DFT results

Calculations on MnPt₄Co₅ intermetallic (P4/m, tetragonal) with DFT (PBEsol) (remark: doubtful) yield an energy of formation of -0.04 eV/atom.